Simulation summary

formula & case & functional & remark & chemical shift ΔEb of the chlorine 2p3/2 binding energy relative to chlorine bonded to zirconium in ZrCl₄ vapour [eV] & initial-state term of ΔEB(Cl 2p3/2) relative to Cl attached to Zr in ZrCl₄ gas [eV] & final-state effect on the Cl 2p3/2 core-electron binding energy shift from Cl bonded to Zr in gaseous ZrCl₄ [eV] \\
\hline
OH-terminated Si(111) (one OH per surface Si atom) & Cl atom (in Cl3Zr; bonded to Zr; one of 3 alike) of reacted ZrCl4 (split into Cl3Zr (on O) and Cl (with no bond to the surface)), coverage 0.87 per nm² & r2SCAN ΔSCF on r2SCAN+rVV10 geometries & not checked against measurements; an idealized termination; other products may be lower & -2.86 & -1.57 & -1.29 \\